First-principles data

Q: What does r²SCAN+rVV10//rev-vdW-DF2 give for Ir(CH2CHCH2)3 adsorbed on NH-precovered Ir(111) with 5.6 NH per nm² (1.61 nm² cell) (remark: the same calculation in rev-vdW-DF2 missed its lab check on clean surfaces; the layer has a lower arrangement that the search missed; the search may have missed a lower arrangement of the layer)?
A: The adsorption energy E_ads (negative = bound) is -0.95 eV.

Q: What does ωB97M-V//r²SCAN+rVV10 give for ZnEt2 adsorbed on Ge(111), with one H on each top Ge atom (coverage 0.80 per nm², intact) (remark: not checked against measurements)?
A: The adsorption energy (negative if bound) is -0.45 eV.